DFT results

When CrTi6C4Al (P-6m2) (+1% biaxial strain in the (0001) plane, other dimensions held) is calculated with MACE-MPA-0 (machine-learned potential), the energy relative to the unstrained cell is 3.449 meV/atom and the mean in-plane stress, positive in tension is 4.298 GPa.
When Si3GeO8 (C2/m) is calculated with PBE+rVV10L, the hole mass (harmonic mean over directions) is 1.281 m_e.